rev-vdW-DF2 gives chd adsorbed on Ir(111) precovered with 11.6 F per nm² (1.03 nm² cell, chd: 1,3-cyclohexadiene) a shortest bond from adsorbate C to surface Ir of 2.22 Å, a shortest bond from adsorbate H to surface Ir of 1.88 Å, a longest C-C bond length within the adsorbate of 1.51 Å and a C-H bond length within the adsorbate of 1.18 Å.